Simulation summary

1. amorphous indium-zinc oxide (2:1 In:Zn), In atom (neighbours O at 2.04, 2.10, 2.12, 2.21 and 2.24 Å; nearest metal In at 3.21 Å; 3.35 Å from the defect) at an O vacancy holding two H (charge +1; as two H on metals; the missing O was bonded to 3 In and 1 Zn; nearest metals In at 2.2 Å, In at 2.2 Å, In at 2.5 Å, Zn at 2.6 Å and In at 3.3 Å): r2SCAN (remark: a learned potential made the glass; the structure isn't a minimum in HSE06; this form is never the stable one in HSE06) integrated s spin density within the atom's PAW sphere 0.000 electrons, atomic p spin population (PAW sphere) 0.003 electrons, on-site d spin population (PAW sphere) 0.002 electrons
2. a-Ga2O3, O atom (neighbours Ga at 1.82 Å (which has 3 O), Ga at 1.87 Å (5 O), Ga at 1.93 Å (5 O); 6.1 Å from the defect) at an O vacancy holding one H (charge 0; as H on metal; the missing O was bonded to 3 Ga; nearest metals Ga at 1.8 Å, Ga at 1.8 Å, Ga at 1.9 Å, Ga at 3.1 Å and Ga at 3.7 Å): r2SCAN (remark: a learned potential made the glass; this form is never the stable one in HSE06) integrated s spin density within the atom's PAW sphere 0.007 electrons, atomic p spin population (PAW sphere) 0.050 electrons
3. low-density amorphous InGaZnO4 (5.53 g/cm³), Zn atom (neighbours O at 1.90, 2.00, 2.02 and 2.11 Å; H at 1.78 Å; nearest metal Ga at 2.83 Å; 1.78 Å from the defect) at interstitial H (charge 0; as H on metal; nearest metals Zn at 1.8 Å, Zn at 1.8 Å, Zn at 2.5 Å, Zn at 2.6 Å and Ga at 2.8 Å): r2SCAN (remark: a learned potential made the glass; the structure isn't a minimum in HSE06; this form is never the stable one in HSE06) integrated s spin density within the atom's PAW sphere -0.012 electrons, atomic p spin population (PAW sphere) -0.005 electrons, on-site d spin population (PAW sphere) 0.082 electrons
4. amorphous indium-gallium oxide (1:1 In:Ga), Ga atom (neighbours O at 1.83, 1.84 and 1.86 Å; nearest metal Ga at 3.09 Å; 1.74 Å from the defect) at an O vacancy (charge +1; the missing O was bonded to 1 In and 2 Ga; nearest metals Ga at 1.7 Å, In at 1.9 Å, Ga at 2.5 Å, Ga at 3.3 Å and In at 3.4 Å): r2SCAN (remark: a learned potential made the glass; this form is never the stable one in HSE06) integrated s spin density within the atom's PAW sphere 0.043 electrons, atomic p spin population (PAW sphere) 0.075 electrons, on-site d spin population (PAW sphere) 0.012 electrons
5. amorphous Ga-Zn oxide (Ga:Zn = 1:5), Zn atom (neighbours O at 1.94, 1.95 and 2.01 Å; nearest metal Zn at 2.97 Å; 1.95 Å from the defect) at an O vacancy (charge +1; the missing O was bonded to 1 Ga and 2 Zn; nearest metals Ga at 1.8 Å, Zn at 2.0 Å, Zn at 2.7 Å, Zn at 2.8 Å and Zn at 2.8 Å): HSE06 on r2SCAN geometries (remark: a learned potential made the glass; this form is never the stable one in HSE06) integrated s spin density within the atom's PAW sphere 0.016 electrons, atomic p spin population (PAW sphere) 0.026 electrons, on-site d spin population (PAW sphere) 0.011 electrons
6. amorphous gallium-zinc oxide (2:1 Ga:Zn), Zn atom (neighbours O at 1.95, 1.96, 1.97, 2.11 and 2.50 Å; nearest metal Zn at 2.90 Å; 4.11 Å from the defect) at an O vacancy (charge +1; the missing O was bonded to 2 Ga and 2 Zn; nearest metals Ga at 1.8 Å, Zn at 2.1 Å, Ga at 2.4 Å, Zn at 2.5 Å and Ga at 3.4 Å): LAK on r2SCAN geometries (remark: a learned potential made the glass; this form is never the stable one in HSE06) integrated s spin density within the atom's PAW sphere 0.003 electrons, atomic p spin population (PAW sphere) 0.003 electrons, on-site d spin population (PAW sphere) 0.001 electrons
7. amorphous In-Ga-Zn oxide (In:Ga:Zn = 1:3:6), O atom (neighbours Zn at 1.90 Å (which has 4 O), Zn at 2.01 Å (4 O), Zn at 2.06 Å (5 O), In at 2.14 Å (5 O); 5.07 Å from the defect) at interstitial H (charge 0; as H on metal; nearest metals Zn at 1.7 Å, Zn at 1.7 Å, Zn at 2.8 Å, Zn at 3.0 Å and Zn at 3.1 Å): LAK on r2SCAN geometries (remark: a learned potential made the glass; the structure isn't a minimum in HSE06; this form is never the stable one in HSE06) integrated s spin density within the atom's PAW sphere 0.002 electrons, atomic p spin population (PAW sphere) 0.091 electrons
8. a-In–Ga–Zn–O with cation ratio In:Ga:Zn = 1:1:2, Zn atom (neighbours O at 1.90, 1.98, 1.98 and 2.05 Å; nearest metal Zn at 2.93 Å; 2.38 Å from the defect) at interstitial H (charge 0; as H on metal; nearest metals Zn at 1.8 Å, Zn at 2.4 Å, Zn at 2.4 Å, Zn at 2.7 Å and Zn at 3.1 Å): r2SCAN (remark: a learned potential made the glass; this form is never the stable one in HSE06) integrated s spin density within the atom's PAW sphere -0.003 electrons, atomic p spin population (PAW sphere) -0.003 electrons, on-site d spin population (PAW sphere) 0.014 electrons